First-principles data

| compound | space group | theory | ρλ product along the least favorable axis [×10⁻¹⁶ Ω m²] |
|---|---|---|---|
| Ir2MgPa2 | P4/mbm | r2SCAN | 25.6 |